{"compound": "a-SiO₂ with OH coverage of 4.1 nm⁻²", "system": "S atom (in a molecule with no bond to the surface; bonded to H and C; accepting an H bond from O, donating an H bond to O) of intact adsorbed PhSH, coverage 0.69 per nm²", "method": "PBEsol ΔSCF on r2SCAN+rVV10 geometries", "remark": "its lab check passed, but had no case like this; one small patch, and a learned potential made the glass; the surface is metastable, as it has a lower form", "S 2p3/2 binding energy (referenced to the vacuum level of the adsorbate-free surface, calibrated to one measured line) [eV]": 169.08}
{"compound": "gaseous MoH(CO)5⁻", "system": "singlet, anion of: pentacarbonylhydridomolybdenum", "method": "ωB97X-D3(BJ)", "maximum C–Mo–H valence angle [degrees]": 180}
{"compound": "N_O defect in a-In-Ga-Zn-O with a cation ratio of In:Ga:Zn = 4:1:1", "system": "at an O site originally bonded to Ga at 1.85 Å, Ga at 1.87 Å, In at 2.13 Å", "method": "HISS", "remark": "a learned potential made the glass; not checked against measurements, and a related check on crystals missed; one site in one model", "ΔE for filling V_O with ½N₂ (q = 0 → -1, EF = E_CBM, negative if favorable) [eV]": 0.11, "ΔE for filling V_O with ½N₂ (q = +2 → -1, EF = E_CBM, negative if favorable) [eV]": 0.18}
{"compound": "amorphous indium gallium zinc oxide with an atomic ratio of In:Ga:Zn = 2:1:2", "system": "Ga atom (neighbours O at 1.84, 1.87 and 1.87 Å; H at 1.57 Å; nearest metal In at 3.01 Å; 1.57 Å from the defect) at an O vacancy holding one H (charge +1; as H on metal; the missing O was bonded to 2 Ga and 1 Zn; nearest metals Ga at 1.8 Å, Zn at 2.1 Å, Ga at 2.3 Å, Zn at 2.9 Å and In at 3.2 Å)", "method": "r²SCAN", "remark": "such values missed their lab check; a learned potential made the glass; the sign means little, as η is near 1", "C_Q(⁷¹Ga) [MHz]": 12.8, "quadrupolar asymmetry parameter ηQ": 0.98}
{"compound": "oxidative attack of peracetic acid on the Si–Ge bond of SiH₃–GeH₃ (a cluster mimicking SiGe) in aqueous medium", "system": "3 further explicit waters, etchant at 1 mol/L, one-step oxidation", "method": "LC-ωPBE-D3(BJ)/SMD//B3LYP-D4", "remark": "this method missed its lab check; the change with temperature is unreliable; ωB97M-V's barriers for Ge and SiGe are far above those from measured etch rates", "common logarithm of the transition-state theory (TST) rate per bond per second in 1 molar etchant at 80 °C": -8.2}
{"compound": "ordered Hf₀.₅Zr₀.₅O₂", "space_group": "Pc", "system": "tungsten atom occupying a hafnium lattice site neighboring a nitrogen atom occupying an oxygen lattice site (W_{Hf}–N_{O}), polar orthorhombic phase, Hf and Zr in alternate (001) planes, charge +1, at a 3-fold site of O, C1 symmetry, local vibrational mode: the only one, mainly a stretch of W-N", "method": "r²SCAN", "remark": "its lab check passed, but had no case like this", "harmonic wavenumber shift Δν for ¹⁵N-for-¹⁴N substitution at the defect's nitrogen atom [cm-1]": -29.1}
{"compound": "one Ag atom on free-standing single-layer h-BN with a one-ring hole of six atoms, mono-H-terminated at its 6 rim atoms", "method": "r2SCAN+rVV10", "remark": "this method missed its lab check", "adsorption energy at the most stable site, relative to the isolated atom (positive = bound) [eV]": 0.37, "relative energy of the permeation transition state (reference: isolated atom) [eV]": 0.50, "E_f at the lowest-energy site (μ_Ag = bulk Ag) [eV]": 2.79, "transition-state energy for passing through the sheet, relative to bulk Ag [eV]": 3.66, "energy of the lowest-energy site referenced to the adatom on the pristine sheet [eV]": -0.08, "energy of the penetration transition state referenced to the adatom on the pristine sheet [eV]": 0.79}
{"compound": "reaction Mo(EtCp)* + H* → Mo* + EtCpH* on Mo(110)", "system": "EtCpH: 1-ethylcyclopentadiene", "method": "optB88-vdW//rev-vdW-DF2", "remark": "this method puts whole depositions too far uphill", "reaction energy E_rxn, non-interacting separate adsorbates [eV]": 0.59}
{"compound": "outward B diffusion at Ru(0001)", "system": "1.7 B atoms/nm², from its most stable site 2.15 to 4.3 Å deep to that up to 2.15 Å deep", "method": "RPBE + harmonic transition-state theory on rescaled rev-vdW-DF2 geometries and vibrations", "remark": "not checked against measurements", "log₁₀ rate constant (s⁻¹) at 200 °C": -8.1, "log₁₀ rate constant (s⁻¹) at 300 °C": -4.4, "log₁₀ rate constant (s⁻¹) at 400 °C": -1.8}
{"compound": "a stack of MoSe2, MoSe2 and WSe2 (bottom to top) in AbA BaB AbA stacking", "system": "sites lettered from the bottom, anions in capitals, strained to a common lattice", "method": "r2SCAN+rVV10", "remark": "not checked against measurements", "VBM at Γ relative to the vacuum level above [eV]": -5.222, "VBM weight on layer 1 from the bottom [%]": 14, "VBM weight on layer 2 from the bottom [%]": 54, "VBM weight on layer 3 from the bottom [%]": 33, "conduction band minimum at 0.53 of the way along Γ–K relative to the top vacuum level [eV]": -4.024, "projected weight of the lowest-energy conduction band state on layer 1 from the bottom [%]": 38}
{"compound": "Si(111):H (1 H per top Si) after H → Br exchange at 0.9 sites/nm²", "system": "recoil ejection of Br from the surface, kick along the outward normal to the Br atom, which has 1 Br-Si bond to the surface and is outermost, 1.15 nm² cell at 0 K", "method": "r²SCAN", "remark": "Bader's method divides the host's own bonds unreliably", "mean Bader charge ⟨q_Si⟩ of its bonding partners before the recoil [e]": 0.43}
{"compound": "Ba-doped m-ZrO₂ (P21/c), 6.25 cat% Ba, with 3.12% compensating O vacancies", "system": "clamped to the polar phase's (111) plane at -2% biaxial strain, in its own lowest orientation, one quasi-random Zr30Ba2O62 cell", "method": "HSE06 on r2SCAN+rVV10 geometries", "remark": "not checked against measurements", "theoretical energy gap (counting any defect levels) [eV]": 5.18}
{"compound": "W (110), bare", "system": "reaction Hf(MeCp)2Me(OMe) → Hf(MeCp)2(OMe)* + Me* (Hf(MeCp)2Me(OMe) = methoxo(methyl)bis(methylcyclopentadienyl)hafnium) at a full inhibitor layer of ethanol (bound by EtOH → C2H5O* + ½ H2; 6.7 per nm²), 1.48 nm² cell, gas at 10 Pa", "method": "transition-state theory on r2SCAN+rVV10", "remark": "not checked against measurements; an unconfirmed saddle; the inhibitors move aside, over an unknown barrier; with estimated vibrations", "base-10 logarithm of the Arrhenius A factor for reaction from the adsorbed precursor state in s⁻¹ at 250 °C": 9.7, "log10 of the forward rate constant from the adsorbed state (s⁻¹) at 250 °C": -15.1}
{"compound": "cation–anion co-doped tetragonal ZrO₂ (P42/nmc) with La on 3.12% of cation sites and F on 1.56% of anion sites", "system": "stress-free, one quasi-random Zr31LaO63F cell", "method": "HSE06 on r2SCAN+rVV10 geometries", "remark": "the same calculation in r2SCAN+rVV10 missed its lab check", "total energy relative to the ferroelectric orthorhombic phase (Pca21) [meV per formula unit]": 31.6}
{"compound": "polar orthorhombic (Pca21) ZrO2 with Ce on 12.5% of the cation sites", "system": "(001) film at +2% biaxial strain, one quasi-random Zr28Ce4O64 cell, single domain, axis 1 the long one and 3 along the polarization as counted from fluorite", "method": "r2SCAN+rVV10", "remark": "not checked against measurements", "d33,eff of a clamped film along the film normal [pm/V]": -7.65}
{"compound": "clean (100)-oriented TiN surface", "system": "reaction [C4H7O]* + Mo(PhEt)2 → [C4H7O]Mo(PhEt)* + PhEt (Mo(PhEt)2 = bis(ethylbenzene)molybdenum) at a full inhibitor layer of butanal (bound by butanal → C4H7O* + ½ H2; 5.6 per nm²), 1.78 nm² cell, gas at 10 Pa", "method": "transition-state theory on optB88-vdW//r2SCAN+rVV10", "remark": "not checked against measurements; a higher saddle may lie on the way; from a constrained structure, not a true saddle; its electronic state is in doubt; the separated products may be too high; with estimated vibrations", "log10 of the site-normalized net reaction rate in s⁻¹ at 150 °C, with competing channels neglected": -47.0, "log10 of the site-normalized net reaction rate in s⁻¹ at 250 °C, with competing channels neglected": -38.3, "log10 of the site-normalized net reaction rate in s⁻¹ at 350 °C, with competing channels neglected": -32.4}